Computed values

With PET-OMat-S+D3(BJ) (machine-learned potential), we obtain for an atomically thin sheet of MnBi2Se2Te2 (#166) (thickness 1 layer) a cleavage energy Ecl of 0.4 J m⁻².

With HSE06@PBE, we obtain for GeSi5N8 (#6) a calculated width of the largest electronic gap close to EF of 5.436 eV and a calculated highest occupied to lowest unoccupied eigenvalue gap of 5.436 eV.

With r2SCAN, we obtain for titanium silicide (TiSi) (#65) a DOS within ~0.2 eV of EF of 0.519 states/eV per atom and a ⟨vF⟩ of 4.670 10⁵ m/s.

Calculations on Sn3GeHf2N8 (#6) with PBE (remark: doubtful) yield a reciprocal of the direction-averaged inverse hole effective mass of 1.423 m₀.